First-principles data

compound & space group & theory & result \\
\hline
SrY3(BO3)4 & R32 & r²SCAN & total magnetic moment per atom 0.05 μB per atom \\
CaAgAsO4 & Cmcm & r²SCAN & stiffness matrix element C44 33.4 GPa; stiffness matrix element C55 36.6 GPa; stiffness matrix element C66 26.9 GPa \\
InRuI6 & C2 & r2SCAN+rVV10 & electron occupation of the 5s subshell per indium atom 1.1; indium 5s band centre (filled states only, valence band top at zero) -6.00 eV; electron occupation of the 5p subshell per indium atom 1.7; electron occupation of the 4d subshell per ruthenium atom 7.0; ruthenium 4d band centre (filled states only, valence band top at zero) -2.07 eV; electron occupation of the 5p subshell per iodine atom 5.1 \\
ordered ZrSb0.25As0.25P0.5 & P-6m2 & r²SCAN & imaginary part of the dielectric constant due to interband transitions at 0.5 eV 56; imaginary part of the dielectric constant due to interband transitions at 0.75 eV 42; imaginary part of the dielectric constant due to interband transitions at 1 eV 34; imaginary part of the dielectric constant due to interband transitions at 1.25 eV 29; imaginary part of the dielectric constant due to interband transitions at 1.5 eV 22; imaginary part of the dielectric constant due to interband transitions at 2 eV 18 \\
Nb6SnSb & Pm-3 & r²SCAN & stiffness matrix element C11 285 GPa; stiffness matrix element C12 121 GPa; stiffness matrix element C44 53.6 GPa \\
Ni6In2N & P4/mmm & r²SCAN & average volume per atom 11.9 Å^3/atom \\
La2Ir2Si2B & C2/m & r²SCAN & principal EFG component V_zz at the La site 7.11 ×10²¹ V/m²; electric field gradient asymmetry η at the lanthanum nucleus 0.20; abs(C_Q) for La 35.4 MHz; highest-frequency La NQR line 7.55 MHz; principal EFG component V_zz at the Si site 4.43 ×10²¹ V/m²; electric field gradient asymmetry η at the silicon nucleus 0.09 \\
MgGeWO6 & P-31c & r²SCAN & shear modulus G 72.5 GPa; elastic modulus 186 GPa; lateral contraction ratio ν 0.28; density ρ 6.47 g/cm³; bulk modulus of elasticity 130 GPa; universal anisotropy 0.55 \\
Sr3Zn2In4 & C2/m & r²SCAN & principal EFG component V_zz at the Zn site 4.44 ×10²¹ V/m²; electric field gradient asymmetry η at the zinc nucleus 0.27; abs(C_Q) for Zn 13.1 MHz; highest-frequency Zn NQR line 3.87 MHz \\
LiMoO2(PO4) & Pbcn & r2SCAN + SOC & spin splitting of the valence band 0.00 meV; valence-band spin-splitting constant 0.00 eV Å; spin-splitting energy ΔE (CB) 0.00 meV; SOC-induced spin-splitting parameter α (conduction band) 0.00 eV Å \\
FrNiAlF6 & Imma & r2SCAN+U & average QTAIM atomic volume of Fr 37.9 Å3; average QTAIM atomic volume of Ni 8.7 Å3; average QTAIM atomic volume of Al 3.0 Å3; average QTAIM atomic volume of F 13.4 Å3 \\
VRhGe & P4/nmm & r²SCAN & vanadium 3d density of states at the Fermi energy per eV per vanadium atom 0.54; rhodium 4d density of states at the Fermi energy per eV per rhodium atom 0.26; germanium 4s density of states at the Fermi energy per eV per germanium atom 0.005; germanium 4p density of states at the Fermi energy per eV per germanium atom 0.070 \\
C9H14ClNO6 & C2/c & r2SCAN+rVV10 & electron effective mass m_n* (density of states) 8.8 m0; 300 K effective density of conduction-band states N_C 6.6e+20 cm^-3; spacing of the two lowest CBs 0.00 eV; effective mass (holes) 15 m0; hole DOS mass m_dh 17 m0; N_V (300 K) 1.7e+21 cm^-3 \\
Na4SrSi3O9 & R32 & r²SCAN & r2SCAN gap without SOC 5.00 eV \\
BaAu4Ga4 & P42/nmc & r²SCAN & electron occupation of the 4p subshell per gallium atom 2.3; E_F-referenced center of mass of the occupied Ga 4p partial DOS -3.50 eV \\
CaMgPb & Pnma & r²SCAN & electron occupation of the 6s subshell per lead atom 1.8; E_F-referenced center of mass of the occupied Pb 6s partial DOS -9.12 eV; electron occupation of the 6p subshell per lead atom 4.5; E_F-referenced center of mass of the occupied Pb 6p partial DOS -2.20 eV \\